SiO2 (amorphous, 4.1 surface F per nm²), reaction MoCl5 → MoCl4* + Cl* (opening one of the surface's Si-O bonds), 1.45 nm² supercell by r²SCAN+rVV10 (remark: one patch of a glass that a learned potential made; the slab has a lower form) => net Bader charge of the reacting Si atom at the TS 3.28 e, net Bader charge of the reacting O atom at the TS -1.39 e, net Bader charge of the reacting Mo atom at the TS 2.23 e, net Bader charge of the reacting Cl atom at the TS -0.70 e